{"compound": "Cu₃InO₂", "space_group": "Cmce", "method": "SevenNet-l3i5 (machine-learned potential)", "formation energy [eV per atom]": -0.47}
{"compound": "CsRbPtC2", "space_group": "P3m1", "method": "rev-vdW-DF2", "remark": "doubtful: it includes the strain energy of another functional's geometry", "formation energy [eV per atom]": -0.10}
{"compound": "Mg₉Si₅", "space_group": "P6₃/m", "method": "SevenNet-l3i5 (machine-learned potential)", "formation energy [eV per atom]": -0.03}
{"compound": "Ba2Mg6Si3", "space_group": "P-62m", "method": "r²SCAN", "formation energy [eV per atom]": -0.27}
{"compound": "MoPt2Si2Ge", "space_group": "Pmc21", "method": "r²SCAN", "formation energy [eV per atom]": -0.55}
{"compound": "OsTlO3", "space_group": "R-3", "method": "SCAN+rVV10", "remark": "doubtful: it includes the strain energy of another functional's geometry", "formation energy [eV per atom]": -0.93}
{"compound": "CaLa₄N₄", "space_group": "I4/m", "method": "GGA-PBEsol", "formation energy [eV per atom]": -1.20}
{"compound": "HfAgZn", "space_group": "P-62m", "method": "MACE-MPA-0 (machine-learned potential)", "formation energy [eV per atom]": -0.08}
{"compound": "N₂TeZr₂", "space_group": "P6₃/mmc", "method": "r²SCAN+SOC", "remark": "doubtful: it includes the strain energy of another functional's geometry", "formation energy [eV per atom]": -1.66}
{"compound": "BaO₃Sb", "space_group": "C2/m", "method": "LDA", "remark": "doubtful: it includes the strain energy of another functional's geometry", "formation energy [eV per atom]": -2.37}
{"compound": "LaOPZn", "space_group": "P4/nmm", "method": "r²SCAN", "formation energy [eV per atom]": -2.09}
{"compound": "Al₃C₄FeLa₄N₄", "space_group": "I4̄2m", "method": "HSE", "remark": "doubtful: it includes the strain energy of another functional's geometry", "formation energy [eV per atom]": -0.47}
{"compound": "AuBaBiSe₃", "space_group": "P2₁/m", "method": "PET-MAD-S 1.6 (machine-learned potential)", "formation energy [eV per atom]": -0.98}
{"compound": "Cu₄Pt", "space_group": "I4/mmm", "method": "SevenNet-l3i5 (machine-learned potential)", "remark": "doubtful: it relaxed to a cell whose proportions differ from the given one's by over 8%", "formation energy [eV per atom]": -0.07}
{"compound": "MoW₂", "space_group": "Cmcm", "method": "PET-OMAD-S (machine-learned potential)", "formation energy [eV per atom]": 0.00}
{"compound": "Ba2CP2Br2", "space_group": "C2/m", "method": "GGA-PBEsol", "formation energy [eV per atom]": -1.14}